Simulation summary

| Compound | Space group | Theory | Result |
|---|---|---|---|
| AmK2O8RbV2 | P-3m1 | r2SCAN meta-GGA | saturation magnetization 0.29 T |
| PdTiV | P4/nmm | r2SCAN meta-GGA | real dielectric function ε_1(633 nm) 3.6; imaginary part of the dielectric constant at a wavelength of 633 nm 26 |
| TiCrRh6 | P4/mmm | r2SCAN meta-GGA | Ti 3d orbital occupancy per atom 2.7; occupied Ti 3d band center relative to the Fermi level -2.50 eV; Cr 3d orbital occupancy per atom 4.9; occupied Cr 3d band center relative to the Fermi level -2.31 eV; Rh 4d orbital occupancy per atom 8.2; occupied Rh 4d band center relative to the Fermi level -2.97 eV |
| Ga2NSr6 | Fm-3m | r2SCAN meta-GGA | computed energy gap 0.00 eV |